ordered Rb0.5K0.5CdAs (11-20) surface (P-3m1), 6.8 Å slab
functional: DFT-HSE06
valence band maximum below the vacuum level: 4.19 eV

SrAc2S2H4 (100) surface (I4/mmm), 4.2 Å slab
functional: DFT-r2SCAN
valence band maximum below the vacuum level: 4.37 eV

Li2PtH6 (111) surface (Fm-3m), 7.6 Å slab
functional: DFT-r2SCAN
valence band maximum below the vacuum level: 6.48 eV

matlockite-type BaFI (P4/nmm), (100) surface, 11.5 Å film
functional: DFT-HSE06
valence band maximum below the vacuum level: 5.81 eV

HfZr2S6 (R-3), 2D slab, 1 monolayer
functional: r2SCAN+rVV10
valence band maximum below the vacuum level: 6.75 eV

ordered Ba0.5Sr0.5ZrO3 (100) surface (I-42m), 8.7 Å slab
functional: TPSS
valence band maximum below the vacuum level: 5.75 eV

ordered Cd0.25Hg0.75S0.5Te0.5 (11-20) surface (R3m), 10.9 Å slab
functional: DFT (LDA)
valence band maximum below the vacuum level: 5.37 eV

HgGe2S2 (11-20) surface (R-3m), 3.6 Å slab
functional: SCAN+rVV10
valence band maximum below the vacuum level: 5.41 eV

CaPS3 (R-3), 2D slab, 1 monolayer
functional: HISS
valence band maximum below the vacuum level: 7.99 eV

ordered Mg0.2Cd0.4Hg0.4S (100) surface (I-4m2), 6.2 Å slab
functional: HISS+SOC
valence band maximum below the vacuum level: 6.48 eV

CaZrNi2Sb2 (11-20) surface (R3m), 4.3 Å slab
functional: DFT-HSE06
valence band maximum below the vacuum level: 3.79 eV

SrWO4, (010) film, about 12 Å thick (on the ordered crystal's own axes)
functional: WC
valence band maximum below the vacuum level: 6.68 eV

H2P2ZrO6 (P-3), 2D slab, thickness of 2 layers
functional: r2SCAN+D3(BJ)
valence band maximum below the vacuum level: 7.10 eV

Rb2CdSnCl6 (10-10) surface (R-3), 6.6 Å slab
functional: TASK
valence band maximum below the vacuum level: 5.83 eV

CoPSe (100) surface (Pca21), 11.0 Å slab
functional: HISS
valence band maximum below the vacuum level: 5.84 eV

Hf2SnS6 (P-31m), 2D slab, thickness of 2 layers
functional: DFT (LDA)
valence band maximum below the vacuum level: 6.74 eV

LiSn3BiTe5 (11-20) surface (R3m), 8.8 Å slab
functional: DFT-PBEsol
valence band maximum below the vacuum level: 4.55 eV

In2GaPSb2 (100) surface (I-4m2), 4.4 Å slab
functional: DFT-PBEsol
valence band maximum below the vacuum level: 4.73 eV

B4PAs2Sb (11-20) surface (R3m), 8.5 Å slab
functional: HISS+SOC
valence band maximum below the vacuum level: 5.62 eV

BaMg2As2 (100) surface (I4/mmm), 17.2 Å slab
functional: DFT (LDA)
valence band maximum below the vacuum level: 4.04 eV

Sr3AsSb (100) surface (Pmmn), 9.5 Å slab
functional: mBEEF
valence band maximum below the vacuum level: 3.28 eV

RhNbO4 (010) surface (P2/c), 5.7 Å slab
functional: DFT-PBEsol
valence band maximum below the vacuum level: 6.53 eV

MgZn2P2, (11-20)-oriented film, approximately 8 Å thick, indexed in the ordered unit cell, with Cd on the outermost Zn sites
functional: DFT-HSE06
valence band maximum below the vacuum level: 4.62 eV

ordered Mg0.5Cd0.25Zn0.25O (11-20) surface (P3m1), 6.7 Å slab
functional: HSEsol
valence band maximum below the vacuum level: 6.49 eV